| Crystal | Space group | Case | Theory | Result |
|---|---|---|---|---|
| ZrCuGe2 | P4/nmm | Ni substituting for Cu, 1 in 8 | SG4 | electronic DOS in a window of about ±0.4 eV centered on the Fermi energy 0.427 states/eV per atom |
| Hf2ZrRhAu2Al3 | Amm2 | - | vdW-DF3-opt1 | electronic DOS in a window of about ±0.2 eV centered on the Fermi energy 0.525 states/eV per atom |
| Fr2Pd3Te4 | Fmmm | - | PBEsol | average volume per atom 33.3 Å³/atom |
| L11 PtCu | R-3m | Sn substituting for Pt, 1 in 16 | r2SCAN+rVV10 | ΔE_sub 0.19 eV |